Computed values

* FeAsP (Pmn21): r²SCAN G 145 GPa, E 337 GPa
* MnNi3 (P63/mmc): r²SCAN net magnetic moment μ 1.4 μB per atom; vs experimental value: MnNi3 (Cu3Au(L1_2) type, ordered, Pm-3m): saturation moment per atom = 1.1 μB (extrapolated to 0 K, highest reported value)
* monoclinic Au1 Br6 Cu1 Rb2 (C2/m): HSE06 theoretical min. direct gap 1.63 eV, theoretical Eg (with SOC) 1.61 eV, calculated density 4.27 g/cm3
* orthorhombic bismuth iron oxide (Ima2): r2SCAN+U theoretical electronic band gap 2.7 eV